First-principles data

PBEsol predicts that Zn4SnSiO8 (I-4) (on the lattice of Zn4GeSiO8) has an electron effective mass of 0.26 m_e.

r2SCAN gives rhombohedral Y4V3SnO14 (R-3m) a calculated k-mesh bandgap (can be wider than the actual bandgap, values under 0.1 eV given as 0) of 0.32 eV.